At the ωB97X-D3(BJ) level, gaseous NbCl5(OMe2)⁻ (doublet, anion of: pentachloro(dimethyl ether)niobium) shows a largest chlorine–niobium–oxygen bond angle of 179 deg.